DFT results

3R-Ta₂CS₂, (0001)-plane biaxial strain: +3%, cell clamped out of plane / r²SCAN+D3(BJ) / mean NN distance: 2.359 angstrom / shortest C–neighbor distance in the first coordination shell: 2.266 angstrom / maximum first-shell bond length around carbon: 2.266 angstrom
monoclinic SnTi₂ZrS₈ in P2, lattice fixed to that of ZrTi₂SnSe₈ / r²SCAN+D3(BJ) / mean NN distance: 2.486 angstrom / mean bond length between the S site and its 3 nearest neighbours: 2.538 angstrom
rhombohedral TiAg₂Cl₆ in R3̄, lattice fixed to that of Ag₂ZrCl₆ / r²SCAN+D3(BJ) / mean NN distance: 2.413 angstrom / mean bond length between the Ti site and its 6 nearest neighbours: 2.361 angstrom
rhombohedral NiGe₃S₂Te₂ in R3̄m, lattice fixed to that of SnGe₃S₂Te₂ / DFT-r2SCAN / mean NN distance: 2.859 angstrom / mean bond length between the Ni site and its 6 nearest neighbours: 2.695 angstrom
wolframite-type MoNiO₄, collinear up-up-down state / DFT-PBEsol / mean NN distance: 1.867 angstrom
tetragonal CoIr₉Ru₂ in P4/mmm, (100)-plane biaxial strain: +1%, cell clamped out of plane / DFT-PBEsol / mean NN distance: 2.684 angstrom / shortest Co–neighbor distance in the first coordination shell: 2.680 angstrom / maximum first-shell bond length around cobalt: 2.697 angstrom
triclinic Al₅Ir₄ in P1̄, lattice fixed to that of Ag₄Al₅ / DFT-r2SCAN / mean NN distance: 2.549 angstrom / mean bond length between the Ir site and its 12 nearest neighbours: 2.875 angstrom
tetragonal SnZnCu₂Se₄ in I4̄2m, shear strain of +4.5% between the [110] and [001] directions / DFT-r2SCAN / mean NN distance: 2.433 angstrom / shortest Se–neighbor distance in the first coordination shell: 2.403 angstrom / maximum first-shell bond length around selenium: 2.602 angstrom
tetragonal SbGaO₂Se in P4mm, (001)-plane biaxial strain: +1.5%, cell clamped out of plane / DFT-HSE06 / mean NN distance: 2.149 angstrom / shortest Ga–neighbor distance in the first coordination shell: 2.037 angstrom / maximum first-shell bond length around gallium: 2.037 angstrom
tetragonal SnAgLiN₂ in P4̄m2, lattice fixed to that of LiAgPbN₂ / DFT-PBEsol / mean NN distance: 2.208 angstrom / mean bond length between the Sn site and its 4 nearest neighbours: 2.143 angstrom
rhombohedral ordered Ga₀.₅Al₀.₅P in R3m, lattice fixed to that of GaAlAs₂ / DFT-r2SCAN / mean NN distance: 2.453 angstrom / mean bond length between the P site and its 4 nearest neighbours: 2.456 angstrom
YSc2Ga3N6 in Cm, on the lattice of YSc2In3N6 / DFT-PBEsol / mean NN distance: 2.069 angstrom / mean bond length between the Ga site and its 6 nearest neighbours: 2.311 angstrom
YbIn2O4 in C2/m, +4.5% shear strain between [0001] and [1-100] / DFT-r2SCAN / mean NN distance: 2.084 angstrom / shortest O–neighbor distance in the first coordination shell: 1.989 angstrom / maximum first-shell bond length around oxygen: 2.304 angstrom
rhombohedral HfBi₂BaO₆ in R3, shear strain of +0.75% between the [0001] and [11̄00] directions / DFT-HSE06 / mean NN distance: 2.178 angstrom / shortest Bi–neighbor distance in the first coordination shell: 2.192 angstrom / maximum first-shell bond length around bismuth: 2.670 angstrom
tetragonal FeMnGe₂ in P4/mmm, (100)-plane biaxial strain: -2.25%, cell clamped out of plane / DFT-PBEsol / mean NN distance: 2.456 angstrom / shortest Mn–neighbor distance in the first coordination shell: 2.458 angstrom / maximum first-shell bond length around manganese: 2.458 angstrom
orthorhombic Mo₉TiTa₂ in Immm, lattice fixed to that of Hf₂TiMo₉ / DFT-r2SCAN / mean NN distance: 2.744 angstrom / mean bond length between the Ta site and its 14 nearest neighbours: 2.958 angstrom
tetragonal Cu₃Ni₄ in I4/mmm, (001)-plane biaxial strain: +1.5%, cell clamped out of plane / DFT-r2SCAN / mean NN distance: 2.472 angstrom / shortest Cu–neighbor distance in the first coordination shell: 2.519 angstrom / maximum first-shell bond length around copper: 2.559 angstrom
SnCdSeTe, 2D sheet, in-plane εxx = εyy = +1% / DFT-r2SCAN / mean NN distance: 2.777 angstrom / thickness between the outermost atoms: 5.031 angstrom / shortest Te–neighbor distance in the first coordination shell: 2.720 angstrom / maximum first-shell bond length around tellurium: 2.720 angstrom
rhombohedral ZrPbN₂ in R3̄m, lattice fixed to that of CaZrN₂ / DFT-r2SCAN / mean NN distance: 2.289 angstrom / mean bond length between the Pb site and its 6 nearest neighbours: 2.568 angstrom
Co2CuAl3 in P4/mmm, +1.5% biaxial strain in the (100) plane, other dimensions held / DFT-r2SCAN / mean NN distance: 2.487 angstrom / shortest Co–neighbor distance in the first coordination shell: 2.463 angstrom / maximum first-shell bond length around cobalt: 2.480 angstrom
MgGeN2 in R-3m, on the lattice of MnGeN2 / DFT-r2SCAN / mean NN distance: 1.790 angstrom / mean bond length between the Mg site and its 6 nearest neighbours: 2.081 angstrom
tetragonal Al₅CuPtAg in P4mm, lattice fixed to that of CoPtCuAl₅ / DFT-r2SCAN / mean NN distance: 2.585 angstrom / mean bond length between the Ag site and its 8 nearest neighbours: 2.695 angstrom
cubic ordered Nb₃In₀.₅Ga₀.₅ in Pm3̄, uniaxial strain ∥ [111]: +2.4%, transverse dimensions constant / DFT-r2SCAN / mean NN distance: 2.656 angstrom
orthorhombic HfZrSiGe in Pmmm, lattice fixed to that of ZrTiSiGe / DFT-r2SCAN / mean NN distance: 2.703 angstrom / mean bond length between the Hf site and its 12 nearest neighbours: 2.915 angstrom